Calculations on a neutral Tl-on-Mo antisite defect (Tl_{Mo}) (5-fold site) in Cl₇Mo₂O₂Tl (space group P-1) (24 atoms/cell) with TM yield a net spin magnetisation per cell of 1 Bohr magnetons and a highest spin magnetic moment among all atomic sites of 0.628 Bohr magnetons.